DFT results

* MnPtCu2 (space group P4/mmm, no. 123): PET-OMat-S (machine-learned potential) elastic constant C44 86.10 GPa, Poisson's ratio (Hill average) 0.321, longitudinal speed of sound in a polycrystal 4.486 km/s, transverse speed of sound in a polycrystal 2.306 km/s, elastic Debye temperature 323.1 K